First-principles data

Crystal	Symmetry	Theory	Mean electron mass [electron masses]
As1 B3 N2	R32, no. 155	TPSS	0.85
O3 Sn1 Zn1	C2/m, no. 12	r2SCAN+rVV10	0.25
YAlO3	P3m1	DFT (PBEsol)	0.38
Cu2TeF6	P-31m	TASK	0.62